LAK + Landauer transport gives P at the Σ3 (110) twist grain boundary in bcc Mo (substituting for Mo, 4.75 solute atoms per nm²) (remark: the same calculation in r2SCAN missed its lab check on pure metals' clean boundaries; the solute changed the boundary's structure; may not be converged) a segregation-induced change in GB specific resistance of 0.216 fΩ m², a resistance-area product of 1.01 fΩ m², an average reflection probability R of 52.8 % and a Landauer–Büttiker conductance per unit area of 0.5244 ×10¹⁵ S/m².

LAK + Landauer transport gives O at the Σ17 (410)[001] symmetric tilt grain boundary in fcc Cu (interstitial impurity, 1.26 impurity atoms per nm²) (remark: the same calculation in r2SCAN missed its lab check on pure metals' clean boundaries; may not be converged) a segregation-induced change in GB specific resistance of 0.138 fΩ m², a resistance-area product of 0.271 fΩ m², an average reflection probability R of 23.5 % and a Landauer–Büttiker conductance per unit area of 0.8665 ×10¹⁵ S/m².

PBEsol + Landauer transport predicts that C in the asymmetric (8 -9 1 5)/(4 -3 -1 -15) boundary of a 86°-misoriented hcp Ru bicrystal (most stable arrangement found, 1.93 solute atoms per nm²) (remark: the same calculation in r2SCAN missed its lab check on pure metals' clean boundaries) has a segregation-induced change in GB specific resistance of 0.011 fΩ m², a resistance-area product of 0.827 fΩ m², a mean electron reflectivity seen from the (8 -9 1 5) grain of 54.5 %, a mean electron reflectivity seen from the (4 -3 -1 -15) grain of 60.4 % and a Landauer–Büttiker conductance per unit area of 0.6946 ×10¹⁵ S/m².

PBEsol + Landauer transport gives a symmetric Σ5 [001] tilt grain boundary on the (310) plane of CsCl-type NiAl containing Mn in place of Al (solute concentration per unit boundary area: 3.86 nm⁻²) (remark: the same calculation in r2SCAN missed its lab check on pure metals' clean boundaries; what a magnetic solute adds depends strongly on the functional; may not be converged) a segregation-induced change in GB specific resistance of 0.111 fΩ m², a resistance-area product of 0.667 fΩ m², an average reflection probability R of 40.2 % and a Landauer–Büttiker conductance per unit area of 0.6023 ×10¹⁵ S/m².

PBEsol + Landauer transport predicts that B substituting for Si at the Σ5 (310)[001] symmetric tilt grain boundary in fluorite CoSi2 (solute concentration per unit boundary area: 1.12 nm⁻²) (remark: the same calculation in r2SCAN missed its lab check on pure metals' clean boundaries; a lower structure may exist; may not be converged) has a segregation-induced change in GB specific resistance of 0.31 fΩ m², a resistance-area product of 2.54 fΩ m², an average reflection probability R of 67.2 % and a Landauer–Büttiker conductance per unit area of 0.2649 ×10¹⁵ S/m².

LAK + Landauer transport predicts that N at the asymmetric 35.4° grain boundary (1 -4 1)/(-11 -4 5) (Σ27) in L12 Al3Sc (most stable arrangement found, 1.88 solute atoms per nm²) (remark: the same calculation in r2SCAN missed its lab check on pure metals' clean boundaries; the solute changed the boundary's structure; a lower structure may exist) has a segregation-induced change in GB specific resistance of 0.126 fΩ m², a resistance-area product of 1.91 fΩ m², a mean electron reflectivity seen from the (1 -4 1) grain of 52.6 %, a mean electron reflectivity seen from the (-11 -4 5) grain of 51.5 % and a Landauer–Büttiker conductance per unit area of 0.2729 ×10¹⁵ S/m².

LAK + Landauer transport predicts that H at the Σ11 (113)[1-10] symmetric tilt grain boundary in fcc Rh (interstitial, 8.35 solute atoms per nm²) (remark: the same calculation in r2SCAN missed its lab check on pure metals' clean boundaries) has a segregation-induced change in GB specific resistance of 0.040 fΩ m², a resistance-area product of 0.226 fΩ m², an average reflection probability R of 35.1 % and a Landauer–Büttiker conductance per unit area of 1.548 ×10¹⁵ S/m².

PBEsol + Landauer transport predicts that Cu on the Si site at the (110) twin boundary in MnP-type NiSi (solute concentration per unit boundary area: 1.47 nm⁻²) (remark: the same calculation in r2SCAN missed its lab check on pure metals' clean boundaries; may not be converged) has a segregation-induced change in GB specific resistance of 0.060 fΩ m², a resistance-area product of 1.21 fΩ m², an average reflection probability R of 42.8 % and a Landauer–Büttiker conductance per unit area of 0.3530 ×10¹⁵ S/m².

PBEsol + Landauer transport predicts that Mn-decorated Σ11 (113)[1-10] STGB of FCC Ir (substituted for Ir, areal solute concentration 1.17 atoms/nm²) (remark: the same calculation in r2SCAN missed its lab check on pure metals' clean boundaries; what a magnetic solute adds depends strongly on the functional; may not be converged) has a segregation-induced change in GB specific resistance of 0.038 fΩ m², a resistance-area product of 0.317 fΩ m², an average reflection probability R of 39.4 % and a Landauer–Büttiker conductance per unit area of 1.244 ×10¹⁵ S/m².